r2SCAN molecular dynamics gives a primary knock-on selenium atom in tungsten(IV) selenide (WSe₂) (2H stacking, 3 W nearest neighbours, 0 K, 150-atom cell with r2SCAN+rVV10 lattice parameters, initial velocity roughly 3° from [0001], at 47° to a bond, line of flight passing 0.2 Å from the Se atom 3.3 Å ahead) (remark: not checked against measurements; from the kinematics of one head-on collision with a free atom) an E_min of H ions to transfer Ed (any surviving defect) of 824 eV, an E_min of He ions to transfer Ed (any surviving defect) of 223 eV, an E_min of B ions to transfer Ed (any surviving defect) of 96.8 eV, an E_min of F ions to transfer Ed (any surviving defect) of 65.6 eV, an E_min of Ar ions to transfer Ed (any surviving defect) of 45.9 eV and an E_min of As ions to transfer Ed (any surviving defect) of 41.0 eV.